Simulation summary

According to hybrid DFT (HSE06), URhSn5 (P4/mmm) has an average volume per atom of 23.5 Å³ per atom.

At the MACE-MPA-0 (machine-learned potential) level, NbB2 (P6/mmm) (on the lattice of CrB2) (remark: without LO-TO splitting) shows a highest phonon wavenumber at q = 0 (without LO–TO splitting) of 930 1/cm.

According to HLE16, Pb4SSeTe2 (Fmmm) has an electron effective mass m* of 0.23 mₑ.

At the HSE06+D3(BJ) level, HfZrVTe6 (R3) shows a highest spin magnetic moment among all atomic sites of 1.876 μ_B.

At the GW (G0W0 from PBE) level, CsSrH3 (Pm-3m) (+2% uniaxial strain along [001]) shows a theoretical band gap Eg of 4.89 eV.

According to MACE-MPA-0 (machine-learned potential), YZrGe (P4/nmm) has an average volume per atom of 23.2 Å³ per atom.

According to SOGGA11, La3SnN2 (I4/mmm) has a formation enthalpy of -1.07 eV per atom.

At the DFT (r2SCAN) level, Ca2BiPO6 (Cmc2_1) shows an electron effective mass m* of 0.94 mₑ.

According to hybrid DFT (HSE06), InGa3Al4N8 (P3m1) (at 6 GPa) has an average volume per atom of 11.0 Å³ per atom.

According to WC, In5BP3Sb3 (P3m1) has a theoretical band gap Eg of 0.00 eV.

At the DFT (r2SCAN) level, Ta4AuC2P (P-6m2) shows a ρ of 14.30 g/cm³, a mean nearest-neighbour (NN) spacing of 2.322 Å, a lattice parameter along the a axis of 3.239 Å, a unit-cell parameter c of 12.47 Å and a P-site bond length averaged over the 6 nearest neighbours of 2.542 Å.

At the hybrid DFT (HSE06) level, Y4SeO2 (R-3m) (+1% biaxial strain in the (11-20) plane) shows a near-Fermi-level density of states (DOS, window half-width ≈ 0.2 eV) of 0.318 states/eV per atom, an E_strain of 2.205 meV atom⁻¹ and a ⟨σ∥⟩ (tension positive) of 1.769 GPa.